MnGeSe4 (C2/m, #12), collinear AFM, moments changing sign from one (110) plane to the next | rVV10 | density of states within about 0.4 eV of the Fermi level: 0.497 states/eV per atom | largest spin moment on one atom: 2.679 μB | energy relative to the ferromagnetic start: 78.94 meV per Mn atom